compound & symmetry & case & method & cleaving energy [J/m^2] \\
\hline
1T-TaS2 & - & nanosheet, 2 layers & optB88-vdW & 0.6 \\
CdI2-type HfSe2 & - & nanosheet, 3 layers & PET-OMat-S+D3(BJ) (machine-learned potential) & 0.4 \\
rhombohedral Sb2SeTe2 & R3m & nanosheet, 2 layers & PBE+D3(BJ) & 0.5 \\
hexagonal WS2 (tungsten sulfide) & P6_3/mmc & nanosheet, 5 layers & r2SCAN+rVV10 & 0.4 \\
tetragonal Si2CO2 & I-4m2 & nanosheet, 3 layers & MACE-MPA-0+D3(BJ) (machine-learned potential) & 0.4 \\
monoclinic ZrSn3S8 (zirconium tin sulfide) & P2/m & nanosheet, 1 layer & DFT (LDA) & 0.3 \\
monoclinic MoSSe & Cm & nanosheet, 2 layers & PBE+D3(BJ) & 0.6 \\
monoclinic CuTe2Cl & P2_1/c & nanosheet, 1 layer & PBE+D3(BJ) & 0.4 \\
monoclinic W2MoS3Se3 & Cm & nanosheet, 1 layer & vdW-DF2 & 0.3 \\
Mo2ReS3Se3 & Cm & sheet, 2 layers & r2SCAN+D3(BJ) & 0.5 \\
HfSSe & P3m1 & sheet, 2 layers & PET-MAD-S 1.6+D3(BJ) (machine-learned potential) & 0.4 \\
monoclinic W2MoS5Te & Cm & nanosheet, 1 layer & PBE+D3(BJ) & 0.5 \\
monoclinic ordered Hf0.5Zr0.5S2 & P2/m & nanosheet, 2 layers & PET-OMAD-S+D3(BJ) (machine-learned potential) & 0.7 \\
trigonal PbHgTe2 (lead mercury telluride) & P3m1 & nanosheet, 2 layers & r2SCAN+D3(BJ) & 0.3 \\
monoclinic SnSSe & Cm & nanosheet, 1 layer & PBE+D3(BJ) & 0.3 \\
rhombohedral TiGePTe2 & R3m & nanosheet, 1 layer & DFT (LDA) & 0.4 \\